DFT results

Q: What does r2SCAN meta-GGA give for Ba2GeAs2P2 [I212121] (temperature: 600, carriers: electrons, doping: 19)?
A: The longitudinal (P-wave) modulus fed into AMSET is 78 GPa.

Task: estimate the strained cells' stresses (r²SCAN+rVV10) result for monoclinic TlCu2TaTe4 [C2] (temperature: 600, bands: hse06, carriers: holes, doping: 19).
Answer: longitudinal (P-wave) modulus fed into AMSET 39 GPa

Q: What does strained cells' stresses (r²SCAN) give for tetragonal Cu2WTe4 [I-42m] (temperature: 600, bands: hse06, carriers: holes, doping: 19)?
A: The longitudinal (P-wave) modulus fed into AMSET is 37 GPa.

Q: What does strained cells' stresses (r²SCAN+rVV10) give for tetragonal V2O5 [P4/n] (temperature: 900, bands: hse06, carriers: electrons, doping: 19)?
A: The longitudinal (P-wave) modulus fed into AMSET is 90 GPa.